With DFT-PBEsol, we obtain for a lone Cu adatom on two epitaxial Co monolayers strained to the in-plane lattice of the underlying Rh(111) (remark: the added element's arrangement is assumed) a nearest-neighbour distance to Co at the saddle point for the most facile hop of 2.29 Å, a vertical distance above the clean surface's outermost atom at the saddle of the minimum-barrier hop of 1.67 Å, a Bader charge at the transition state for the most favourable hop of -0.08 e and a Hirshfeld spin moment (absolute value) of the diffusing adatom at the top of the lowest hopping barrier of 0.06 Bohr magnetons.
Calculations on a free-standing (10-10) film of 6 cation layers cut from wurtzite (P63mc) ZnO (2×1 cell, bare, doped with 1 Be for Zn per 34 Å² cell, dopants in the outermost cation layer) with PBEsol on r²SCAN+rVV10 geometries (remark: not checked against measurements) yield a solution energy (taking up wurtzite BeO and giving off wurtzite ZnO) of 0.221 eV per Be and a doping-induced shift of the dopant-side vacuum level relative to the far-side vacuum level of -0.10 eV.
Calculations on a C atom (bonded to 2 H and C, and to Ga of the surface) of intact adsorbed C2H4 on bare GaN(10-10) surface (coverage 1.01 per nm²) with PBEsol ΔSCF on r²SCAN+rVV10 geometries (remark: not checked against measurements) yield a C 1s binding energy shift relative to C bonded to 2 H and C in gas-phase C2H4 of -2.29 eV.
Calculations on a strontium substitutional on hafnium neighboring a strontium substitutional on hafnium in o-HfO2 [Pca2_1] (charge -1, spin 1/2, about C1 symmetry, nucleus: Sr with 8 O at 2.33 to 2.96 Å, part of the defect, 2.33 Å from the atom with the most spin) with hybrid DFT (HSE06) (remark: the electron may be partly the host's own) yield a f-orbital spin population in the atom's PAW sphere of 0.003 electrons.
With rev-vdW-DF2//r²SCAN+rVV10, we obtain for the reaction H2S(g) → S(surface) + H2(g) on initially bare NiSi(010), in the setting Pnma, whose b is the shortest axis, after adsorbing 7.1 S per nm² (1.13 nm² cell) (remark: not checked against measurements; a rebuilt layer, which a real surface needn't reach; the starting surface has a lower form) an avg. reaction energy, zero to current coverage of -1.59 eV.
With DFT (r2SCAN), we obtain for CeO2 [Fm-3m] (fluorite-type structure, in shear on (001) along [100], other stresses relaxed) (remark: past the first instability in r2SCAN) a τ_true(γ = 28%) of 14.2 GPa, a τ_true(γ = 31.5%) of 15.4 GPa, a τ_true(γ = 35%) of 16.2 GPa, a τ_true(γ = 38.5%) of 16.7 GPa, a τ_true(γ = 42%) of 16.9 GPa and a τ_true(γ = 45.5%) of 16.8 GPa.
Calculations on Hf,C-codoped wurtzite Al0.67Sc0.33N with 2.08% of the cation sites occupied by Hf and 2.08% of the anion sites by C (stress-free, one quasi-random Al31Sc16HfCN47 cell, uniform polarization reversal through the layered hexagonal structure) with DFT-PBEsol (remark: not checked against measurements) yield a ferroelectric switching barrier of 49.6 meV per formula unit, an energy of the switched state relative to the initial state, with the dopant sites unchanged of 7.8 meV per formula unit and a spontaneous polarization Ps (half the switched charge along c) of 102.0 μC cm⁻².
With transition-state theory on HSE06-D3(BJ)//r²SCAN+rVV10, we obtain for the etch step (*Ge)2(*GeH)Ge(OH) + HCl(g) → (*Ge)(*GeH)GeCl(OH) + *GeH (HCl breaking the Ge-Ge back bond) on Ge(100)-(2×1), with one OH and one H on each dimer, and every OH on the same side of the row (at the Ge that starts bonded to O at 1.80, Ge at 2.44, Ge at 2.45 and Ge at 2.52 Å, whose 2.45 Å bond breaks, 1.28 nm² cell) (remark: r2SCAN+rVV10 missed its lab check on barriers; a higher saddle may lie on the way; a lower path may exist; a proton is already shared or passed in the adsorbed state; the saddle covers only a later part of the step) a log10 k (k in s⁻¹, reaction from the adsorbed state, 25 °C) of -23.3, a log10 k (k in s⁻¹, reaction from the adsorbed state, 250 °C) of -7.3 and a log10 k (k in s⁻¹, reaction from the adsorbed state, 600 °C) of 1.2.
Calculations on a near-interface Si vacancy, SiO2 on relaxed (001) Si0.25Ge0.75 (8.0 Å into the Si0.25Ge0.75 from interface 1, at a site bonded to 3 Ge + 1 Si) with TASK (remark: one site in one model; one charge is only metastable; includes a wider rearrangement of the stack; not converged with the cell's size; the same calculation in HSE06 missed its lab check) yield a thermodynamic charge transition level ε(-3/-4) referenced to the Si0.25Ge0.75 valence band maximum of 1.16 eV.
Calculations on S-doped 4H-SiC (P6₃mc, 1.56% of Si sites substituted, 7.6×10²⁰ cm⁻³) (periodic array of neutral dopants, site beside 4 C (hexagonal), at the undoped r2SCAN lattice, site symmetry m, no spin-orbit coupling) with TASK on r²SCAN geometries (remark: not checked against measurements; another form is close in energy, and other methods may prefer it; one dopant per cell can't show mixed charge states) yield a free carriers per dopant in the host bands of 0.00.
Calculations on Y solute in zirconium boride (ZrB2) [P6/mmm] (rich limits set by the pure elements or spontaneous vacancies, ignoring other compounds) with RPBE on r²SCAN geometries (remark: the same calculation in r2SCAN missed its lab check; may not be converged with the cell's size; this route is in doubt) yield an equilibrium activation energy for diffusion by the Zr vacancy mechanism, relative to its most stable site (Zr-rich limit) of 10.95 eV and a B-rich equilibrium activation enthalpy of diffusion via V_Zr, with its most stable site as the zero of energy of 7.97 eV.
With PBEsol on HSE06 geometries, we obtain for Y on Al's site next to a vacancy of Al in wurtzite AlN [P63mc] (charge -2, spin 1/2, about Cs symmetry) a combined contribution of all aluminum atoms to the net spin magnetisation of 0.02 electrons, a combined contribution of all nitrogen atoms to the net spin magnetisation of 0.97 electrons and a combined contribution of all yttrium atoms to the net spin magnetisation of 0.00 electrons.
With rev-vdW-DF2, we obtain for the dissociation of adsorbed HCOOH to adsorbed COOH and H on Mo(110) with 2.3 preadsorbed acetylacetonate ligands per nm² (1.75 nm² cell, acac: acetylacetonate) (remark: this method missed its lab check on clean surfaces' barriers; the layer has a lower arrangement that the search missed; any barrier to entering the layer is left out; the saddle is mainly another motion than the bond's breaking) a transition-state energy relative to the gas-phase reactant of -1.02 eV.
With DFT (r2SCAN), we obtain for an O atom (bonded to 3 In and 1 Ga; 3.98 Å from the defect) at interstitial H (charge -1; as H on metal; nearest metals In at 1.9 Å, In at 2.2 Å, Ga at 2.8 Å, Zn at 2.9 Å and In at 2.9 Å) in amorphous In-Ga-Zn-O (In:Ga:Zn = 3:1:1) (remark: not checked against measurements; a learned potential made the glass; usually not the lowest form at this charge; without the cell's charged background, about 0.2 eV higher per unit of positive charge; with the core hole its sign may differ) a ΔEB(O 1s, initial state) with respect to the pristine-film O average of 0.05 eV and an O 1s binding energy shift without final-state effects, relative to the same atom in the absence of the defect of -0.09 eV.
With DFT (r2SCAN), we obtain for a phosphorus substitutional on germanium neighboring a nitrogen substitutional on oxygen in hexagonal GeO2 (charge 0, C1 symmetry, local vibrational mode: the 7th highest of 7, in a phonon gap) (remark: its lab check passed, but had no case like this) an isotopic shift in harmonic frequency on replacing the defect's ¹⁴N with ¹⁵N of -0.9 cm⁻¹.
Calculations on an In atom (neighbours O at 2.02, 2.27, 2.27 and 2.30 Å; H at 1.77 Å; nearest metal In at 3.01 Å; 1.77 Å from the defect) at an O vacancy holding one H (charge -1; as H on metal; the missing O was bonded to 3 In and 1 Zn; nearest metals In at 1.8 Å, In at 2.3 Å, Zn at 2.7 Å, In at 3.7 Å and In at 3.8 Å) in amorphous In-Zn-O with In:Zn = 2:1 with HSE06 on r²SCAN geometries (remark: such values missed their lab check, which had only other elements; a learned potential made the glass; it may ionize in a larger cell; metals trap two of the electrons, and in HSE06 such forms are almost never as stable as charge +1) yield a C_Q(¹¹⁵In) of -463 MHz and a quadrupole asymmetry parameter η of 0.28.